When a C atom (in C9H24N3Zr; bonded to 3 H and N; 3.9 Å above the adsorbate-free surface's top heavy atom; one of 2 alike) of the adsorbed product of the step O-H* + Zr(NEtMe)4 → O-Zr(NEtMe)3* + HNEtMe on silanol-terminated SiO$_{2}$ (α-cristobalite, (101) face) with 4.9 single ≡Si–OH sites per nm² (surface coverage 0.61 nm⁻²) is calculated with r2SCAN on r2SCAN+rVV10 geometries (remark: the product may have lower forms), the ground-state q$_{Bader}$(C) is 0.42 e, the final-state partial charge on C from Bader analysis, including the charge of the core hole is -0.74 e and the ΔN$_{Bader}$ of the adsorbate (core-hole state minus ground state, overestimates charge transfer) is 0.09.
We ran r2SCAN on r2SCAN+rVV10 geometries on a C atom (bonded to 3 H and C) of intact adsorbed HexSH on Ru(0001)-(2×2) with 0.25 ML of O in hcp sites (surface coverage 0.99 nm⁻²) and found that its ground-state q$_{Bader}$(C) is -0.01 e, its final-state partial charge on C from Bader analysis, including the charge of the core hole is -1.12 e and its ΔN$_{Bader}$ of the adsorbate (core-hole state minus ground state, overestimates charge transfer) is 0.37.
We ran r2SCAN on r2SCAN+rVV10 geometries on a C atom (in CH3; bonded to 3 H, and to Al and 2 Ni of the surface) of reacted GaMe3 (split into C2H6Ga (on Ni) and CH3 (on Al and Ni)) on bare NiAl(110) surface (surface coverage 1.08 nm⁻²) (remark: other products may be lower) and found that its ground-state q$_{Bader}$(C) is -0.71 e, its final-state partial charge on C from Bader analysis, including the charge of the core hole is -1.34 e and its ΔN$_{Bader}$ of the adsorbate (core-hole state minus ground state, overestimates charge transfer) is 0.57.
We ran r2SCAN on r2SCAN+rVV10 geometries on a C atom (bonded to 3 H and N) of intact adsorbed MeNH2 on clean Si(100)-p(2×2) with buckled dimers (surface coverage 0.85 nm⁻²) and found that its ground-state q$_{Bader}$(C) is 0.28 e, its final-state partial charge on C from Bader analysis, including the charge of the core hole is -0.80 e and its ΔN$_{Bader}$ of the adsorbate (core-hole state minus ground state, overestimates charge transfer) is 0.22.
When a C atom (bonded to 2 C and O) of intact adsorbed acetylacetone (enol) on ZrO$_{2}$(-111) (monoclinic, hydroxylated, bridging OH at 4.5 nm⁻²) (surface coverage 0.75 nm⁻²) is calculated with r2SCAN on r2SCAN+rVV10 geometries (remark: at best metastable, as a reacted form is lower; a bond of the surface opens), the ground-state q$_{Bader}$(C) is 0.33 e, the final-state partial charge on C from Bader analysis, including the charge of the core hole is -0.61 e and the ΔN$_{Bader}$ of the adsorbate (core-hole state minus ground state, overestimates charge transfer) is 0.21.
We ran r2SCAN on r2SCAN+rVV10 geometries on a C atom (bonded to 4 C) of intact adsorbed tBuCOOH on bare TiN(100) surface (surface coverage 0.86 nm⁻²) (remark: at best metastable, as a reacted form is lower) and found that its ground-state q$_{Bader}$(C) is 0.08 e.
When a C atom (bonded to 3 H and C; one of 3 alike) of intact adsorbed tBuCOOH on a-Al$_{2}$O$_{3}$ with OH coverage of 7.2 nm⁻² (surface coverage 0.90 nm⁻²) is calculated with r2SCAN on r2SCAN+rVV10 geometries (remark: one small patch, and a learned potential made the glass; the surface is metastable, as it has a lower form), the ground-state q$_{Bader}$(C) is 0.02 e, the final-state partial charge on C from Bader analysis, including the charge of the core hole is -1.10 e, the ΔN$_{Bader}$ of the adsorbate (core-hole state minus ground state, overestimates charge transfer) is 0.07 and the range of initial-state C 1s core-level shifts among like atoms (max − min) is 0.36 eV.
When a C atom (in C8H13Pt; bonded to H, 2 C and Pt, and to Mo of the surface) of the adsorbed product of the step Pt(MeCp)Me3 → Pt(MeCp)Me2* + Me* on bare Mo(110) (coverage 0.89 per nm²) is calculated with r2SCAN on r2SCAN+rVV10 geometries (remark: the product may have lower forms), the ground-state q$_{Bader}$(C) is -0.28 e, the final-state partial charge on C from Bader analysis, including the charge of the core hole is -1.04 e and the ΔN$_{Bader}$ of the adsorbate (core-hole state minus ground state, overestimates charge transfer) is 0.85.
We ran r2SCAN on r2SCAN+rVV10 geometries on a C atom (bonded to 2 O and C) of intact adsorbed acetic acid on clean Ir(111) (surface coverage 0.98 nm⁻²) and found that its ground-state q$_{Bader}$(C) is 1.57 e, its final-state partial charge on C from Bader analysis, including the charge of the core hole is 0.35 e and its ΔN$_{Bader}$ of the adsorbate (core-hole state minus ground state, overestimates charge transfer) is 0.87.
We ran r2SCAN on r2SCAN+rVV10 geometries on a C atom (bonded to 2 O and C, and to W of the surface) of intact adsorbed acetic acid on clean W(110) (surface coverage 0.88 nm⁻²) (remark: at best metastable, as a reacted form is lower) and found that its ground-state q$_{Bader}$(C) is 0.58 e, its final-state partial charge on C from Bader analysis, including the charge of the core hole is -0.17 e and its ΔN$_{Bader}$ of the adsorbate (core-hole state minus ground state, overestimates charge transfer) is 0.67.
When a C atom (bonded to 3 H and Ga; one of 3 alike) of intact adsorbed GaMe3 on bare MgO(100) surface (surface coverage 0.71 nm⁻²) is calculated with r2SCAN on r2SCAN+rVV10 geometries, the ground-state q$_{Bader}$(C) is -0.39 e, the final-state partial charge on C from Bader analysis, including the charge of the core hole is -1.24 e, the ΔN$_{Bader}$ of the adsorbate (core-hole state minus ground state, overestimates charge transfer) is 0.13 and the range of initial-state C 1s core-level shifts among like atoms (max − min) is 0.07 eV.
When a C atom (bonded to 2 H and 2 C; one of 2 alike) of intact adsorbed BuSH on bare RuAl(110) surface (surface coverage 1.00 nm⁻²) is calculated with r2SCAN on r2SCAN+rVV10 geometries (remark: at best metastable, as a reacted form is lower), the ground-state q$_{Bader}$(C) is 0.07 e.